HSE06 hybrid DFT predicts that Sn on Si's site near the interface of SiO2 on Si0.75Ge0.25(001) strained to Si (1.1 Å into the amorphous SiO2 from interface 1, at a site bonded to 4 O) (remark: one site in one model; shallow levels aren't counted) has a stable charge across the gap of Si0.75Ge0.25 of 0.00 e.
HSE06 hybrid DFT gives interstitial H near the interface of HfO2/SiO2 on Si0.75Ge0.25(001) strained to Si (1.3 Å into the amorphous SiO2 from interface 1, the upper (001) face of Si0.75Ge0.25 against SiO2, bonded to 1 Si at charge +1, bonded to 1 Si at charge -1) (remark: one site in one model; shallow levels aren't counted) a stable charge across the gap of Si0.75Ge0.25 of -1 e.